Calculated properties

tetragonal lanthanum vanadium nitride LaVN₂ (space group P4/mmm) by PET-OMat-S (machine-learned potential) (remark: not the ground state) => elastic constant C44 93.63 GPa, VRH Poisson's ratio 0.289, polycrystalline longitudinal elastic wave velocity vl 6.154 km/s, transverse elastic wave velocity in the polycrystal 3.353 km/s, Debye temperature from elastic constants 459.5 K